DFT results

Within DFT (r2SCAN), LaAgZnGa2 (space group I-4m2) is found to have a nearest neighbours (Ga–Ga) of 2.48 Å, a nearest neighbours (Ag–Ga) of 2.60 Å, a nearest neighbours (Zn–Ga) of 2.60 Å and a nearest neighbours (La–Ga) of 3.33 Å. Within r2SCAN+rVV10, BiMnSe2I (space group C2/m) is found to have a bulk modulus of 39 GPa.